Relaxed structures from a DFT study of these cases:
- N on Si's site with added H near the interface of Si3N4 on Si(001)
- N on Si's site near the interface of Si3N4 on Si(001)

They can include metastable forms and reference structures, such as a clean host or a free molecule. Learned potentials proposed many of the starting structures, and made any amorphous part.

A periodic cell (H19N73Si162), relaxed in r2SCAN:
254
Lattice="11.5491 0 0 0 11.5491 0 0.5542 0.4135 28.1478" pbc="T T T"
N 6.86 3.524 0.028
Si 6.567 8.942 0.049
N 11.401 5.022 0.088
N 6.557 10.631 0.121
H 0.112 5.982 0.282
N 4.039 3.931 0.462
N 4.158 0.213 0.57
Si 9.715 0.449 0.805
Si 9.924 4.548 0.981
Si 9.724 8.46 0.972
Si 2.481 3.458 1.148
Si 5.642 3.793 1.218
Si 2.549 11.514 1.24
Si 2.815 7.718 1.337
Si 5.646 11.406 1.415
Si 5.214 7.824 1.552
Si 9.966 2.358 2.227
Si 2.125 5.656 2.356
Si 9.769 6.377 2.38
Si 5.886 5.798 2.519
Si 9.633 10.191 2.491
Si 5.99 1.909 2.583
Si 2.162 9.63 2.585
Si 2.266 1.799 2.708
Si 5.718 9.668 2.937
Si 8.033 2.149 3.736
Si 0.18 6.039 3.714
Si 0.198 2.132 3.799
Si 7.875 6.036 3.783
Si 0.096 9.866 3.785
Si 3.966 5.758 3.9
Si 7.827 9.831 3.967
Si 4.142 1.917 4.064
Si 3.84 9.719 4.23
Si 0.176 4.091 5.126
Si 7.927 4.064 5.132
Si 0.158 0.208 5.211
Si 7.891 0.256 5.24
Si 0.157 7.904 5.163
Si 4.043 3.912 5.314
Si 3.945 7.684 5.335
Si 7.854 7.867 5.261
Si 4 0.107 5.505
Si 9.823 4.041 6.54
Si 9.802 0.165 6.624
Si 2.058 4.011 6.578
Si 6.016 4.012 6.576
Si 2.013 7.82 6.631
Si 5.93 7.814 6.617
Si 9.804 7.83 6.589
Si 2.007 0.182 6.704
Si 6.007 0.167 6.699
Si 9.804 2.138 7.947
Si 2.032 2.134 8.003
Si 5.97 2.128 7.997
Si 2.046 5.904 7.983
Si 5.963 5.907 7.982
Si 9.805 5.912 7.985
Si 2.056 9.743 7.988
Si 5.969 9.734 7.988
Si 9.798 9.752 7.974
Si 4 2.131 9.312
Si 7.895 2.135 9.346
Si 4.002 5.925 9.306
Si 4.011 9.738 9.309
Si 11.685 2.137 9.377
Si 7.867 5.903 9.36
Si 11.716 5.888 9.383
Si 7.875 9.721 9.365
Si 11.709 9.727 9.375
Si 7.88 0.172 10.63
Si 4.009 11.694 10.59
Si 11.709 0.165 10.651
Si 3.991 4.043 10.708
Si 4.005 7.815 10.712
Si 7.837 4.018 10.79
Si 11.736 4.016 10.816
Si 7.862 7.793 10.758
Si 11.716 7.793 10.762
Si 5.927 0.189 11.931
Si 2.109 0.175 11.965
Si 9.79 11.674 11.992
Si 5.849 3.988 12.141
Si 9.786 4.043 12.127
Si 2.108 7.786 12.131
Si 5.907 7.778 12.113
Si 9.787 7.766 12.126
Si 2.156 3.996 12.186
Si 9.794 2.047 13.315
Si 2.068 9.82 13.318
Si 5.96 9.83 13.264
Si 2.299 1.996 13.434
Si 5.701 2.002 13.405
Si 9.787 9.75 13.36
Si 2.153 5.9 13.628
Si 5.847 5.874 13.594
Si 9.789 5.904 13.615
N 3.996 1.84 14.477
Si 7.758 2.009 14.519
Si 4.035 10.087 14.548
Si 11.8 2.005 14.585
Si 7.847 9.742 14.672
Si 11.704 9.782 14.711
Si 7.789 5.841 14.935
H 4.01 2.742 14.982
Si 11.761 5.916 14.994
Si 4.009 5.941 15.169
Si 3.996 0.498 15.93
Si 4.099 8.27 15.941
Si 7.845 11.727 15.918
Si 11.637 11.731 16.02
Si 7.823 3.73 16.068
Si 11.735 3.775 16.083
Si 7.751 7.878 16.149
Si 11.831 7.983 16.242
H 9.602 9.797 17.131
Si 2.013 0.304 17.342
Si 9.677 0.684 17.273
Si 9.786 3.149 17.258
Si 9.729 8.308 17.301
Si 5.978 11.786 17.302
Si 3.983 4.335 17.361
Si 5.871 8.586 17.426
Si 2.355 8.719 17.368
Si 6.146 3.235 17.655
Si 1.792 3.329 17.747
N 5.968 10.208 18.108
N 2.147 10.302 18.217
N 6.26 1.569 18.447
N 1.633 1.664 18.479
N 2.77 7.451 18.522
N 5.639 7.449 18.735
N 9.804 3.999 18.86
N 1.295 4.562 18.942
H 6.429 6.837 18.908
H 11.573 7.206 18.889
H 6.676 10.201 18.851
N 6.678 4.354 18.956
N 4.012 5.088 19.317
Si 4.175 6.888 19.386
N 11.151 9.902 19.414
Si 9.939 11.165 19.384
Si 1.349 7.364 19.513
Si 9.838 8.721 19.606
Si 8.242 4.07 19.67
Si 1.268 10.183 19.749
Si 11.309 4.255 19.757
Si 0.79 1.379 20.038
N 8.772 10.084 20.123
N 10.681 0.877 20.217
Si 6.426 1.684 20.2
Si 5.408 4.299 20.18
Si 2.416 4.916 20.261
H 10.055 1.656 20.392
N 1.657 8.764 20.513
N 7.836 2.616 20.607
N 5.119 2.716 20.695
N 0.515 2.938 20.651
N 1.729 6.366 20.803
H 4.024 10.288 20.85
N 1.607 11.551 20.792
N 9.307 7.763 20.98
H 6.166 8.723 20.969
N 8.4 5.046 21.092
N 4.14 7.152 21.151
N 10.953 5.069 21.273
N 6 0.565 21.493
Si 2.573 7.752 21.51
N 5.769 5.135 21.632
H 6.517 5.816 21.576
Si 8.369 9.224 21.593
Si 9.601 6.155 21.684
N 6.638 9.226 21.719
N 3.1 4.392 21.773
N 4 10.399 21.866
Si 11.257 3.487 22.041
Si 8.317 3.579 21.989
Si 4.902 1.796 22.15
Si 4.279 5.716 22.207
Si 2.664 11.479 22.214
N 3.186 1.583 22.345
Si 5.714 10.575 22.283
N 9.798 2.765 22.375
H 11.596 8.784 22.499
Si 2.517 3.112 22.813
H 11.033 11.567 22.797
N 11.316 7.975 23.042
N 2.423 8.088 23.1
N 0.837 3.047 23.207
N 8.974 9.537 23.23
N 9.3 6.416 23.419
N 8.003 3.802 23.7
N 5.453 2.029 23.809
Si 9.827 8.082 23.83
N 2.111 10.844 23.794
N 10.903 11.519 23.807
N 8.233 0.938 23.854
Si 9.117 2.407 23.899
N 4.227 5.95 23.907
Si 1.117 7.434 23.922
N 6.064 10.819 23.993
N 1.371 5.79 24.075
H 4.447 7.921 24.23
Si 9.24 11.075 24.179
N 3.102 3.534 24.347
Si 2.682 9.254 24.309
Si 6.6 0.876 24.441
H 0.607 5.278 24.507
Si 8.4 5.32 24.477
Si 2.833 5.202 24.741
N 4.314 8.822 24.678
Si 11.998 2.745 24.832
Si 0.812 11.54 24.769
N 7.05 6.295 24.88
Si 5.502 5.638 25.015
N 10.292 2.509 25.063
Si 4.475 2.792 25.06
N 1.419 8.436 25.316
Si 5.57 9.766 25.281
N 1.308 1.487 25.525
N 10.109 8.395 25.552
N 5.243 4.136 25.783
N 11.957 4.088 25.892
N 8.819 10.832 25.855
N 9.118 4.874 26.009
N 11.904 10.713 26.143
N 6.584 1.002 26.184
Si 10.317 3.719 26.246
N 3.933 1.73 26.308
N 6.991 8.834 26.277
Si 11.676 9.035 26.259
Si 6.776 7.071 26.441
Si 8.829 9.219 26.356
N 2.82 5.332 26.479
N 4.752 10.577 26.509
N 5.198 6.515 26.563
Si 2.314 1.714 26.939
Si 5.042 0.629 26.998
H 4.05 10.03 26.99
Si 8.008 11.931 27.033
Si 4.448 5.058 27.069
Si 1.421 4.573 27.157
H 10.28 3.245 27.627
Si 8.587 5.073 27.681
N 7.798 6.575 27.684
Si 12.004 11.073 27.824
N 9.041 1.322 27.901
N 2.062 3.179 27.934
N 11.609 9.244 28.024
N 2.043 11.88 27.992
H 7.755 2.97 28.125
H 8.388 7.304 28.075
H 2.989 8.312 28.053
N 8.849 8.994 28.064

A periodic cell (H19N73Si162), relaxed in r2SCAN:
254
Lattice="11.5491 0 0 0 11.5491 0 0.5542 0.4135 28.1478" pbc="T T T"
N 6.854 3.527 0.029
N 11.398 5.026 0.081
Si 6.567 8.946 0.053
N 6.555 10.635 0.122
H 0.11 5.984 0.282
N 4.033 3.937 0.458
N 4.151 0.215 0.565
Si 9.712 0.453 0.807
Si 9.925 4.547 0.983
Si 9.725 8.462 0.973
Si 2.474 3.465 1.147
Si 5.633 3.796 1.218
Si 2.543 11.519 1.24
Si 2.8 7.724 1.337
Si 5.638 11.411 1.414
Si 5.2 7.828 1.547
Si 9.958 2.359 2.233
Si 2.113 5.662 2.358
Si 9.761 6.379 2.381
Si 5.87 5.801 2.515
Si 9.623 10.194 2.492
Si 5.977 1.912 2.584
Si 2.146 9.636 2.587
Si 2.254 1.805 2.708
Si 5.7 9.673 2.932
Si 8.017 2.152 3.738
Si 0.167 6.041 3.721
Si 0.187 2.133 3.808
Si 7.856 6.038 3.776
Si 0.081 9.867 3.794
Si 3.953 5.761 3.9
Si 7.806 9.839 3.959
Si 4.129 1.92 4.066
Si 3.825 9.723 4.23
Si 0.157 4.093 5.135
Si 7.903 4.068 5.131
Si 0.139 0.209 5.223
Si 7.867 0.257 5.241
Si 0.134 7.904 5.175
Si 7.816 7.872 5.246
Si 4.024 3.915 5.316
Si 3.924 7.687 5.333
Si 3.98 0.111 5.508
Si 9.793 4.043 6.539
Si 9.773 0.165 6.629
Si 2.04 4.013 6.585
Si 5.993 4.015 6.582
Si 1.999 7.822 6.638
Si 5.902 7.818 6.622
Si 9.752 7.832 6.575
Si 1.99 0.184 6.713
Si 5.984 0.171 6.706
Si 9.766 2.142 7.948
Si 2.01 2.137 8.013
Si 5.938 2.132 8.007
Si 2.026 5.907 7.99
Si 5.928 5.91 7.989
Si 9.746 5.923 7.973
Si 2.037 9.744 7.997
Si 5.933 9.737 7.997
Si 9.749 9.742 7.97
Si 3.974 2.134 9.334
Si 3.98 5.915 9.332
Si 11.661 5.922 9.341
Si 11.666 9.715 9.349
Si 3.986 9.756 9.338
Si 7.859 2.133 9.36
Si 11.647 2.144 9.366
Si 7.819 5.888 9.381
Si 7.832 9.719 9.381
Si 3.964 0.164 10.634
Si 7.824 0.172 10.649
Si 11.66 11.693 10.602
Si 3.943 4.034 10.749
Si 3.985 7.818 10.724
Si 7.762 4.003 10.827
Si 11.66 4.068 10.75
Si 7.832 7.783 10.774
Si 11.7 7.797 10.76
Si 2.016 0.23 11.942
Si 5.885 0.206 11.992
Si 9.761 11.661 11.965
Si 2.032 4.044 12.124
Si 9.744 4.055 12.105
Si 2.094 7.818 12.147
Si 5.88 7.767 12.14
Si 9.772 7.766 12.124
Si 5.779 3.944 12.235
Si 9.782 2.045 13.269
Si 2.127 2.082 13.346
Si 5.966 9.82 13.281
Si 2.059 9.874 13.305
Si 9.79 9.752 13.354
Si 5.785 1.967 13.594
Si 2.119 5.909 13.632
Si 5.831 5.863 13.641
Si 9.778 5.901 13.608
Si 7.869 1.982 14.549
Si 11.719 2.026 14.539
Si 4.034 10.105 14.544
H 3.813 2.29 14.699
Si 7.865 9.729 14.678
Si 11.711 9.799 14.706
Si 7.797 5.829 14.944
N 4.714 1.874 15.035
Si 11.743 5.93 15.001
Si 3.989 6.002 15.216
Si 7.928 11.697 15.948
Si 4.209 0.451 16.003
Si 4.125 8.311 15.952
Si 11.689 11.759 15.996
Si 7.858 3.719 16.076
Si 11.718 3.778 16.065
Si 7.783 7.861 16.15
Si 11.835 8.001 16.236
H 9.599 9.805 17.156
Si 2.076 0.331 17.326
Si 9.751 0.681 17.292
Si 9.804 3.148 17.281
Si 9.747 8.317 17.311
Si 3.996 4.289 17.394
Si 5.924 8.559 17.439
Si 2.366 8.73 17.355
Si 6.101 11.702 17.383
Si 6.194 3.206 17.665
Si 1.77 3.329 17.743
N 6.096 10.141 18.193
N 2.177 10.319 18.2
N 6.332 1.548 18.466
N 1.641 1.672 18.477
N 2.781 7.447 18.501
N 5.659 7.386 18.706
H 6.423 6.731 18.848
N 9.812 4.002 18.878
N 1.286 4.572 18.924
H 11.584 7.219 18.879
H 6.844 10.094 18.896
N 6.699 4.345 18.955
N 4.015 5.058 19.242
Si 4.182 6.873 19.356
N 11.18 9.904 19.421
Si 9.973 11.17 19.399
Si 1.363 7.37 19.495
Si 9.864 8.725 19.614
Si 8.256 4.074 19.687
Si 1.3 10.192 19.735
Si 11.312 4.265 19.762
Si 0.81 1.386 20.042
N 8.8 10.091 20.133
Si 6.456 1.678 20.215
Si 5.415 4.277 20.159
Si 2.408 4.908 20.243
N 10.706 0.876 20.252
H 10.078 1.653 20.429
N 1.692 8.768 20.491
N 7.848 2.627 20.63
N 0.535 2.951 20.65
N 5.127 2.699 20.681
N 1.739 6.365 20.782
H 4.046 10.292 20.847
N 1.638 11.557 20.781
N 9.325 7.768 20.986
H 6.19 8.728 20.961
N 8.41 5.057 21.104
N 4.147 7.132 21.122
N 10.966 5.077 21.278
N 6.023 0.563 21.502
H 6.523 5.804 21.536
Si 2.587 7.749 21.495
N 5.771 5.127 21.598
Si 8.389 9.227 21.599
N 3.113 4.388 21.746
Si 9.615 6.163 21.693
N 6.657 9.225 21.718
N 4.019 10.399 21.864
Si 11.271 3.495 22.044
Si 8.328 3.592 22.004
Si 4.915 1.791 22.148
Si 4.29 5.708 22.19
Si 2.681 11.477 22.211
N 3.2 1.582 22.342
Si 5.732 10.572 22.286
N 9.812 2.78 22.385
H 11.603 8.798 22.509
Si 2.53 3.11 22.802
H 11.038 11.576 22.796
N 11.325 7.979 23.039
N 2.436 8.088 23.085
N 0.851 3.048 23.204
N 8.987 9.539 23.236
N 9.316 6.418 23.428
N 8.011 3.806 23.71
N 5.464 2.03 23.806
Si 9.84 8.085 23.837
N 2.123 10.844 23.788
N 10.914 11.522 23.807
N 8.244 0.942 23.857
Si 9.127 2.41 23.906
N 4.242 5.947 23.889
Si 1.129 7.435 23.912
N 6.077 10.817 23.995
N 1.385 5.791 24.058
H 4.463 7.924 24.217
Si 9.251 11.079 24.184
N 3.118 3.539 24.331
Si 2.693 9.253 24.301
Si 6.609 0.877 24.442
H 0.622 5.28 24.497
Si 8.411 5.324 24.485
Si 2.845 5.204 24.73
N 4.325 8.822 24.67
Si 12.007 2.748 24.829
Si 0.824 11.542 24.766
N 7.059 6.298 24.881
Si 5.511 5.641 25.01
N 10.302 2.51 25.068
Si 4.484 2.793 25.055
N 1.428 8.437 25.306
Si 5.578 9.766 25.282
N 1.318 1.491 25.519
N 10.118 8.399 25.556
N 5.248 4.14 25.779
N 11.964 4.097 25.88
N 8.826 10.835 25.858
N 9.125 4.874 26.017
N 11.917 10.714 26.139
N 6.587 1.003 26.184
Si 10.329 3.722 26.25
N 3.937 1.735 26.303
N 6.995 8.837 26.275
Si 11.687 9.037 26.258
Si 6.78 7.075 26.441
Si 8.834 9.223 26.359
N 2.824 5.335 26.467
N 4.751 10.579 26.502
N 5.201 6.519 26.555
Si 2.318 1.72 26.937
Si 5.041 0.63 26.995
H 4.053 10.03 26.987
Si 8.009 11.935 27.036
Si 4.45 5.061 27.064
Si 1.424 4.58 27.15
H 10.306 3.247 27.63
Si 8.586 5.073 27.687
N 7.799 6.577 27.685
Si 12.004 11.079 27.822
N 9.04 1.33 27.9
N 2.062 3.186 27.927
N 11.609 9.249 28.022
N 2.042 11.888 27.989
H 7.75 2.973 28.129
H 8.387 7.305 28.08
H 2.974 8.318 28.052
N 8.849 8.997 28.066

A periodic cell (H19N73Si162), relaxed in r2SCAN:
254
Lattice="11.5491 0 0 0 11.5491 0 0.5542 0.4135 28.1478" pbc="T T T"
N 6.862 3.518 0.028
Si 6.564 8.938 0.042
N 11.4 5.018 0.1
N 6.554 10.626 0.123
H 0.102 5.981 0.286
N 4.039 3.923 0.469
N 4.155 0.207 0.576
Si 9.713 0.443 0.807
Si 9.919 4.54 0.979
Si 9.722 8.458 0.968
Si 2.48 3.447 1.151
Si 5.643 3.78 1.217
Si 2.546 11.503 1.24
Si 2.815 7.701 1.333
Si 5.644 11.394 1.417
Si 5.214 7.811 1.545
Si 9.964 2.348 2.226
Si 2.124 5.639 2.353
Si 9.766 6.368 2.378
Si 5.885 5.784 2.515
Si 9.632 10.18 2.494
Si 5.991 1.894 2.582
Si 2.159 9.612 2.582
Si 2.264 1.784 2.708
Si 5.718 9.65 2.936
Si 8.034 2.125 3.735
Si 0.176 6.014 3.708
Si 0.196 2.109 3.798
Si 7.875 6.012 3.778
Si 0.092 9.838 3.785
Si 3.965 5.735 3.896
Si 7.829 9.804 3.967
Si 4.143 1.893 4.061
Si 3.839 9.693 4.228
Si 7.926 4.039 5.127
Si 0.175 4.067 5.122
Si 0.157 0.182 5.207
Si 7.892 0.229 5.238
Si 0.152 7.87 5.161
Si 4.043 3.887 5.309
Si 3.944 7.656 5.332
Si 7.857 7.835 5.258
Si 4 0.081 5.501
Si 9.822 4.006 6.534
Si 9.803 0.129 6.622
Si 2.057 3.982 6.571
Si 6.016 3.982 6.57
Si 2.008 7.787 6.623
Si 5.933 7.78 6.609
Si 9.802 7.779 6.596
Si 6.009 0.137 6.693
Si 2.006 0.153 6.698
Si 9.803 2.104 7.941
Si 2.031 2.104 7.996
Si 5.971 2.097 7.99
Si 2.042 5.873 7.976
Si 5.966 5.873 7.976
Si 9.803 5.856 8.002
Si 2.051 9.709 7.975
Si 5.973 9.698 7.974
Si 9.798 9.706 7.966
Si 4.001 2.096 9.302
Si 7.896 2.095 9.34
Si 4.002 5.898 9.29
Si 4.011 9.694 9.284
Si 11.684 2.098 9.37
Si 7.856 5.846 9.375
Si 11.725 5.833 9.395
Si 7.877 9.67 9.354
Si 11.706 9.678 9.365
Si 4.009 11.646 10.558
Si 7.895 11.672 10.607
Si 11.696 11.667 10.628
Si 3.99 4.017 10.687
Si 4.006 7.782 10.701
Si 7.823 3.956 10.813
Si 11.749 3.956 10.835
Si 7.86 7.747 10.757
Si 11.719 7.747 10.761
Si 2.1 11.655 11.917
Si 5.937 11.669 11.885
Si 9.791 11.638 11.986
Si 9.787 4.019 12.131
Si 2.113 7.741 12.126
Si 5.903 7.734 12.108
Si 9.787 7.739 12.121
Si 2.192 3.943 12.2
Si 5.81 3.94 12.161
Si 9.798 2.018 13.306
Si 2.065 9.777 13.306
Si 5.971 9.786 13.254
Si 2.432 1.888 13.401
Si 5.579 1.896 13.374
Si 9.791 9.722 13.361
Si 5.845 5.843 13.603
Si 2.149 5.862 13.634
Si 9.788 5.888 13.616
N 4.014 1.54 14.241
Si 7.713 1.99 14.516
Si 4.039 9.995 14.529
Si 0.308 1.989 14.584
Si 7.851 9.723 14.671
Si 11.71 9.762 14.71
Si 7.79 5.838 14.941
Si 11.758 5.908 14.997
Si 4.006 5.952 15.173
H 3.919 3.133 15.605
Si 3.995 0.484 15.754
Si 4.1 8.227 15.949
Si 7.86 11.713 15.917
Si 11.624 11.72 16.015
Si 7.837 3.726 16.067
Si 11.741 3.774 16.087
Si 7.753 7.878 16.165
Si 11.84 7.977 16.252
Si 3.974 4.012 16.8
H 9.612 9.794 17.116
Si 2.003 0.332 17.311
Si 5.973 0.283 17.257
Si 9.678 0.689 17.274
Si 9.797 3.154 17.265
Si 9.739 8.308 17.308
Si 5.858 8.602 17.428
Si 2.371 8.728 17.377
Si 6.149 3.304 17.663
Si 1.816 3.39 17.758
N 5.869 10.254 18.051
N 2.175 10.336 18.191
N 6.227 1.611 18.418
N 1.65 1.698 18.449
N 2.788 7.487 18.543
N 5.649 7.517 18.774
N 9.816 4.024 18.851
H 11.592 7.241 18.916
H 6.436 10.263 18.903
N 6.666 4.397 18.961
N 1.331 4.598 18.96
H 6.449 6.917 18.951
Si 4.194 6.907 19.424
N 11.176 9.917 19.393
Si 9.957 11.172 19.378
N 4.034 5.171 19.458
Si 1.372 7.395 19.537
Si 9.863 8.734 19.611
Si 8.241 4.097 19.659
Si 1.294 10.213 19.737
Si 11.335 4.283 19.756
Si 0.809 1.406 20.018
N 8.802 10.098 20.128
N 10.7 0.897 20.186
Si 6.412 1.722 20.185
Si 5.39 4.36 20.204
Si 2.474 4.963 20.276
H 10.073 1.673 20.365
N 1.681 8.808 20.522
N 7.839 2.634 20.58
N 0.518 2.953 20.64
N 5.123 2.757 20.702
N 1.753 6.405 20.827
N 1.627 11.585 20.775
H 4.013 10.29 20.861
N 9.317 7.775 20.979
H 6.146 8.697 21.018
N 8.409 5.06 21.084
N 4.174 7.225 21.202
N 10.964 5.085 21.274
N 5.996 0.593 21.48
Si 2.599 7.794 21.526
H 6.535 5.832 21.647
Si 8.374 9.238 21.588
N 5.79 5.148 21.689
Si 9.609 6.166 21.683
N 6.643 9.257 21.709
N 3.091 4.422 21.816
N 4 10.422 21.875
Si 11.26 3.494 22.033
Si 8.317 3.59 21.974
Si 4.902 1.828 22.148
Si 4.288 5.75 22.225
Si 2.667 11.507 22.216
Si 5.715 10.601 22.276
N 3.188 1.609 22.352
N 9.798 2.77 22.361
H 11.596 8.79 22.498
Si 2.516 3.137 22.827
H 11.03 11.575 22.798
N 11.314 7.985 23.046
N 2.413 8.113 23.113
N 0.833 3.055 23.207
N 8.972 9.547 23.23
N 9.294 6.427 23.416
N 8.008 3.811 23.688
N 5.451 2.045 23.814
Si 9.823 8.092 23.829
N 2.107 10.865 23.796
N 10.898 11.528 23.808
N 8.231 0.95 23.855
Si 9.119 2.417 23.888
N 4.217 5.97 23.931
Si 1.114 7.449 23.929
N 6.062 10.836 23.991
N 1.363 5.807 24.097
H 4.435 7.932 24.238
Si 9.234 11.085 24.177
Si 2.677 9.274 24.316
Si 6.597 0.893 24.444
N 3.088 3.544 24.372
H 0.596 5.297 24.524
Si 8.395 5.327 24.47
N 4.31 8.836 24.684
Si 11.999 2.755 24.832
Si 2.827 5.216 24.755
Si 0.804 11.551 24.771
N 7.045 6.299 24.884
Si 5.496 5.645 25.024
N 10.291 2.519 25.055
Si 4.469 2.801 25.067
N 1.416 8.452 25.325
Si 5.569 9.778 25.275
N 1.3 1.494 25.531
N 10.105 8.4 25.553
N 5.242 4.141 25.793
N 11.953 4.091 25.9
N 8.813 10.837 25.854
N 9.113 4.879 26.005
N 11.89 10.723 26.145
N 6.583 1.01 26.19
Si 10.312 3.723 26.241
N 3.93 1.734 26.315
N 6.991 8.837 26.279
Si 11.669 9.044 26.259
Si 6.777 7.073 26.445
Si 8.826 9.224 26.354
N 2.817 5.338 26.497
N 4.756 10.583 26.512
N 5.2 6.518 26.579
Si 2.31 1.715 26.941
Si 5.041 0.634 27.001
H 4.051 10.034 26.985
Si 8.004 11.932 27.034
Si 4.447 5.06 27.078
Si 1.419 4.573 27.164
H 10.261 3.239 27.618
Si 8.584 5.071 27.677
N 7.799 6.575 27.689
Si 12 11.074 27.826
N 9.036 1.316 27.909
N 2.057 3.175 27.941
N 11.607 9.246 28.026
N 2.04 11.877 27.993
H 7.759 2.965 28.122
H 8.397 7.301 28.073
H 2.985 8.294 28.051
N 8.848 8.995 28.063
